First-principles data

Ti at the Σ5 (310)/[001] symmetric tilt GB in body-centred cubic W, 1 solute atom per 0.79 nm² by PBEsol (remark: only its sign in r2SCAN was checked against measurements) => Rice-Wang ΔW_sep per solute, most favorable free-surface site on either side of the fracture (< 0 embrittling) -0.92 eV